Within r2SCAN meta-GGA, recoil-free γ-ray resonance absorption by antimony-121 in AgSb (P1̄, #2) is found to have an isomer shift against InSb (Sb) of -1.99 mm/s, a quadrupole coupling (Sb) of 4.81 mm/s, a field gradient Vzz (Sb) of -11.0 ×10²¹ V/m² and a field gradient's asymmetry (Sb) of 0.19.